First-principles data

Formula  Space group  System  Method  Remark  Result
alpha-quartz SiO2  P3221  vanadium (V, which isn't a vacancy) on Si's site, charge -1, spin 1, about C2 symmetry, nucleus: Si with 4 O at 1.58 to 1.63 Å, 3.16 Å from the atom with the most spin, mean of 2 alike, the lower in isotropic coupling's size of 2 such  PBEsol on HSE06 geometries  -  Voronoi atomic spin population ρ 0.006 electrons
a-In-Zn-O (cation ratio In:Zn = 5:1)  -  O atom (bonded to 4 In at 2.10 to 2.29 Å), pristine, quenched model 1  r²SCAN with semicore states  such values missed their lab check; a learned potential made the glass  ¹⁷O NMR quadrupolar coupling parameter C_Q -2.00 MHz
IrAl  Pm3̄m  slip by 1/2[11̄1] on the (110) plane, εzz = −3% (z ∥ plane normal), enthalpy at the corresponding fixed σzz  r2SCAN meta-GGA  not checked against measurements; the energy rises all the way to the end  unstable SFE with out-of-plane relaxation only 1886 mJ/m²; u_max/u_slip on the γ-line, with relaxation only perpendicular to the slip plane 1
clean ruthenium (0001) surface  -  reaction [C6H15O3Si]* + Ru(chd)(CO)3 → [C6H15O3Si]Ru(chd)(CO)2* + CO (Ru(chd)(CO)3 = tricarbonyl(1,3-cyclohexadiene)ruthenium) at a full inhibitor layer of trimethoxy(propyl)silane (bound by Si(nPr)(OMe)3 → SiC6H15O3* + ½ H2; 1.9 per nm²), 1.57 nm² surface unit cell  r²SCAN+rVV10  not checked against measurements  ETS relative to the separated reactants 1.34 eV; activation energy Ea referenced to the adsorbed state 2.05 eV; final-state energy with products adsorbed, relative to reactants at infinite separation 1.08 eV; overall reaction energy, separated reactants to separated products 1.26 eV
wurtzite AlN with Ca on 8.33% of the cation sites and Si on 8.33% of the cation sites  -  stress-free, one quasi-random Al40Ca4Si4N48 cell, single domain  r²SCAN+rVV10  not checked against measurements  piezoelectric stress coefficient e33 1.52 C/m²; piezoelectric stress coefficient e31 -0.53 C/m²; piezoelectric stress coefficient e15 -0.37 C/m²; effective piezoelectric stress coefficient e31,f of a clamped film -1.04 C/m²
a-Ga-Zn-O (cation ratio Ga:Zn = 1:2)  -  Zn atom (bonded to 4 O at 1.91 to 2.06 Å), pristine, quenched model 1  r2SCAN meta-GGA  such values missed their lab check; a learned potential made the glass  ⁶⁷Zn quadrupole coupling C_Q (eQV_zz/h) 22.7 MHz; quadrupole asymmetry parameter η 0.72
Ni₂Si  Pnma  random distribution of Ni on the Si sublattice, Si-site fraction 19%, overall site fraction 6.2/100  DFT (PBEsol)  -  root-mean-square displacement of atoms from their ideal lattice positions 0.16 angstrom; largest principal strain against the perfect crystal at equal volume (in any cell, uncertain by up to 2 points) 1.9 %
zinc-blende GeSi  -  Al_Ge center, ordered model, q = -1  HSE06 hybrid DFT  -  separation between the aluminum atom and each of its 4 nearest silicon atoms 2.41 angstrom; longitudinal force constant ΦL(Al–Si) for the 4 Si atoms nearest to Al 7.7 eV/Å²
electron-impact cracking of Ru(C₂H₄)(CO)₄ gas to Ru(CO)₄⁺ + C₂H₄ + 2e⁻  -  -  r²SCAN-D4//ωB97X-D3(BJ)  not checked against measurements  thermodynamic energy threshold E_thr at 0 K 8.97 eV
the gas-phase dissociative ionization e⁻ + SiCl2Br → SiCl2⁺ + Br + 2 e⁻  -  -  r²SCAN-D4//ωB97X-D3(BJ)  not checked against measurements  thermodynamic energy threshold E_thr at 0 K 11.81 eV
tetragonal (P4mm) BaTiO₃(001) sandwiched between SrO-terminated SrRuO₃(001) electrodes under short-circuit conditions  -  17 cation planes thick, ending in TiO2, cubic perovskite SrRuO3 strained to fit the film, abrupt single-domain model, with Zr in place of all the outermost cations at its top interface  r²SCAN+rVV10  not checked against measurements  areal energy difference ΔE/A (polarised up minus polarised down) 0.01 J/m2; VTE at which both polarities are equally favorable in energy (first-order estimate) -0.03 V
SiIN(CH₃)₂* decomposition to SiN(CH₃)₂* + I* on the Si termination of C49-TiSi₂(021) in the a < c < b cell setting  -  -  r²SCAN+rVV10//rev-vdW-DF2  not checked against measurements  ΔrE for separately adsorbed species -0.68 eV